Computed values

1. In4TeSeS2 [P3m1, trigonal]: PBE+D3(BJ) min. optical phonon freq. at Γ (imag. as negative) 16.71 cm^-1
2. wurtzite GaSb [P63mc, hexagonal]: PBE+D4 min. optical phonon freq. at Γ (imag. as negative) 35.54 cm^-1